HSE run on alpha-gallium nitride, substitutional Be on the Ga site neighboring interstitial Li (Be_Ga–Liᵢ) finished: pair binding energy (isolated defects minus complex) for (Be_Ga–Liᵢ)[0] from Be_Ga[-1] + Liᵢ[+1] = 0.87 eV